formula, space group, case, theory, Seebeck coefficient at 300 K and a carrier concentration of 1e+18 cm⁻³ [μV K⁻¹], Seebeck coefficient at 300 K and a carrier concentration of 1e+19 cm⁻³ [μV K⁻¹], Seebeck coefficient at 300 K and a carrier concentration of 1e+20 cm⁻³ [μV K⁻¹], Seebeck coefficient at 300 K and a carrier concentration of 1e+21 cm⁻³ [μV K⁻¹]
SrTa2O6 (strontium metatantalate), #12, electrons, r2SCAN + spin-orbit coupling, -570, -373, -188, -92